- Cd1 O3 Zn2 (space group No. 156), (11-20) surface plane, 6.7 Å slab: DFT (PBE) calculated energy gap 1.0 eV
- ZB InP, (110) surface plane, 10.4 Å slab: DFT (PBEsol) calculated energy gap 1.0 eV; vs experiment: bulk InP (F-43m): band gap = 1.29 eV (298 K)
- Fe2 La1 Si2 (space group No. 139), (100) surface plane, 8.1 Å slab: rVV10 (remark: doubtful) calculated energy gap 0.0 eV
- Ga1 In1 N4 Sc1 Y1 (space group No. 10): PBE0 calculated energy gap 3.5 eV
- As1 In2 P1, (11-20)-oriented slab, thickness ≈ 10 Å, indexed as {110} in the underlying cubic cell, Al substituted for the outermost In: DFT (PBEsol) calculated energy gap 0.0 eV
- Pt1 S4 Sn1 (space group No. 12): PBE+D3(BJ) calculated energy gap 0.6 eV
- Fe3Co2Pt (space group P2/m), (100) surface, 6.3 Å film: DFT (PBEsol) calculated energy gap 0.0 eV
- IrPtSi2 (space group Pmc21), (010) surface, 12.2 Å film: DFT-LDA calculated energy gap 0.0 eV